First-principles data

Formula, Symmetry, Theory, Largest atomic magnetic moment [μ_B], μ_0M [T], Magnetic energy difference ΔE = E_other − E_FM (lowest-energy other order) [meV per magnetic atom], experiment
Fe2 O3, C2/m, r²SCAN+U+rVV10, 3.95, 0.54, -278, "Fe2 O3 (α, corundum, R-3c): ordered moment 5 μB (for Fe, approximate, neutron diffraction); Fe2 O3 (γ, maghemite, spinel, Fd-3m): saturation magnetisation 0.503 T (298 K, approximate, bulk value)"